Computed values

compound & space group & theory & result \\
\hline
C9H15NO8 & P2_1, No. 4 & r²SCAN+rVV10 & average Bader volume per C atom 7.1 Å3; average Bader volume per H atom 4.3 Å3; average Bader volume per O atom 16.2 Å3; average Bader volume per N atom 10.1 Å3 \\
FeNiTi4 & F-43m, No. 216 & r²SCAN & average Bader volume per Ti atom 12.6 Å3; average Bader volume per Fe atom 19.5 Å3; average Bader volume per Ni atom 20.1 Å3 \\
ordered BeBr0.5Cl1.5 & Cm, No. 8 & r²SCAN+rVV10 & average Bader volume per Be atom 1.9 Å3; average Bader volume per Br atom 37.5 Å3; average Bader volume per Cl atom 32.2 Å3 \\
Ag3AsSe4 & I-42m, No. 121 & r²SCAN+rVV10 & average Bader volume per Ag atom 23.4 Å3; average Bader volume per As atom 18.7 Å3; average Bader volume per Se atom 29.1 Å3 \\
C20H14F4N4O2 & P-1, No. 2 & r²SCAN+rVV10 & average Bader volume per C atom 8.8 Å3; average Bader volume per H atom 5.5 Å3; average Bader volume per O atom 18.6 Å3; average Bader volume per N atom 13.7 Å3; average Bader volume per F atom 14.6 Å3 \\
Cu2O5Sr3 & Immm, No. 71 & r²SCAN & average Bader volume per Sr atom 15.9 Å3; average Bader volume per Cu atom 12.1 Å3; average Bader volume per O atom 13.5 Å3 \\
HoO14P5 & C2/c, No. 15 & r²SCAN & average Bader volume per Ho atom 12.5 Å3; average Bader volume per P atom 2.9 Å3; average Bader volume per O atom 16.1 Å3 \\
Ca2FP & Pmmn, No. 59 & r²SCAN & average Bader volume per Ca atom 14.0 Å3; average Bader volume per P atom 40.6 Å3; average Bader volume per F atom 16.3 Å3 \\
COTi4 & I4_1md, No. 109 & r²SCAN & average Bader volume per Ti atom 12.8 Å3; average Bader volume per C atom 14.5 Å3; average Bader volume per O atom 9.9 Å3 \\
CrFeCo14 & P4/mmm & r²SCAN & average Bader volume per Cr atom 10.0 Å3; average Bader volume per Fe atom 10.5 Å3; average Bader volume per Co atom 11.1 Å3 \\
Ca2GePd6 & R-3m, No. 166 & r²SCAN & average Bader volume per Ca atom 12.9 Å3; average Bader volume per Pd atom 20.2 Å3; average Bader volume per Ge atom 14.5 Å3 \\
Bi4Ir2O11 & P-1 & r²SCAN & average Bader volume per Bi atom 18.2 Å3; average Bader volume per Ir atom 11.9 Å3; average Bader volume per O atom 12.7 Å3 \\
NiSn3Y & Pbcm, No. 57 & r²SCAN & average Bader volume per Y atom 16.7 Å3; average Bader volume per Ni atom 15.0 Å3; average Bader volume per Sn atom 27.0 Å3 \\
Au6RhZr2 & C2/m, No. 12 & r²SCAN & average Bader volume per Zr atom 12.8 Å3; average Bader volume per Rh atom 17.3 Å3; average Bader volume per Au atom 19.6 Å3 \\
Cs5O6Os & C2/m, No. 12 & r²SCAN & average Bader volume per Cs atom 32.8 Å3; average Bader volume per Os atom 9.8 Å3; average Bader volume per O atom 15.0 Å3 \\
As2Ba2O8Pd & C2/m, No. 12 & r²SCAN & average Bader volume per Ba atom 25.2 Å3; average Bader volume per Pd atom 21.3 Å3; average Bader volume per As atom 8.0 Å3; average Bader volume per O atom 16.3 Å3 \\
EuTe4Y2 & P2/m, No. 10 & r²SCAN+rVV10 & average Bader volume per Eu atom 21.6 Å3; average Bader volume per Y atom 16.4 Å3; average Bader volume per Te atom 47.7 Å3 \\
Ac2K2O10Zr3 & I4/mmm, No. 139 & r²SCAN & average Bader volume per K atom 20.6 Å3; average Bader volume per Ac atom 21.2 Å3; average Bader volume per Zr atom 10.1 Å3; average Bader volume per O atom 15.1 Å3 \\
BaMgSi & Pnma, No. 62 & r²SCAN & average Bader volume per Ba atom 28.9 Å3; average Bader volume per Mg atom 8.9 Å3; average Bader volume per Si atom 46.0 Å3 \\
Br8CsH2Pu & P-1, No. 2 & r²SCAN+rVV10 & average Bader volume per Cs atom 38.6 Å3; average Bader volume per Pu atom 17.9 Å3; average Bader volume per H atom 5.2 Å3; average Bader volume per Br atom 37.5 Å3 \\
KOSbSe & Cc, No. 9 & r²SCAN+rVV10 & average Bader volume per K atom 21.4 Å3; average Bader volume per Sb atom 25.3 Å3; average Bader volume per O atom 17.1 Å3; average Bader volume per Se atom 39.7 Å3 \\
Fe2Na3S4 & Pnma, No. 62 & r²SCAN & average Bader volume per Na atom 9.8 Å3; average Bader volume per Fe atom 12.0 Å3; average Bader volume per S atom 33.3 Å3 \\
Hf3Pd4P3 & Pnma & r²SCAN & average Bader volume per Hf atom 13.2 Å3; average Bader volume per Pd atom 16.5 Å3; average Bader volume per P atom 16.6 Å3 \\
NbSbF10 & P-1 & r²SCAN+rVV10 & average Bader volume per Nb atom 8.9 Å3; average Bader volume per Sb atom 8.3 Å3; average Bader volume per F atom 14.8 Å3 \\
K8BaSe6 & I-42m & r²SCAN+rVV10 & average Bader volume per K atom 21.5 Å3; average Bader volume per Ba atom 32.5 Å3; average Bader volume per Se atom 44.1 Å3 \\
ordered Rb0.5K1.5InCl3 & C2/m, No. 12 & r²SCAN+rVV10 & average Bader volume per Rb atom 27.9 Å3; average Bader volume per K atom 21.2 Å3; average Bader volume per In atom 31.9 Å3; average Bader volume per Cl atom 37.2 Å3 \\
distrontium cuprate (Sr2CuO3) & Immm, No. 71 & r²SCAN & average Bader volume per Sr atom 16.2 Å3; average Bader volume per Cu atom 12.1 Å3; average Bader volume per O atom 14.1 Å3 \\
EuMgRb2Sb2 & P-4m2, No. 115 & r²SCAN+rVV10 & average Bader volume per Rb atom 33.2 Å3; average Bader volume per Eu atom 23.4 Å3; average Bader volume per Mg atom 10.5 Å3; average Bader volume per Sb atom 63.5 Å3 \\
Al9Ru2Sr & P6/mmm, No. 191 & r²SCAN & average Bader volume per Sr atom 21.4 Å3; average Bader volume per Ru atom 40.0 Å3; average Bader volume per Al atom 13.9 Å3 \\
C7H17NaO10 & P21 & r²SCAN+rVV10 & average Bader volume per Na atom 8.2 Å3; average Bader volume per H atom 3.6 Å3; average Bader volume per C atom 6.0 Å3; average Bader volume per O atom 16.2 Å3 \\
Pu3Ga & Pm-3m & r²SCAN & average Bader volume per Pu atom 24.4 Å3; average Bader volume per Ga atom 25.1 Å3 \\
Sc12Mn5C15 & P-62m & r²SCAN & average Bader volume per Sc atom 10.4 Å3; average Bader volume per Mn atom 14.6 Å3; average Bader volume per C atom 14.1 Å3 \\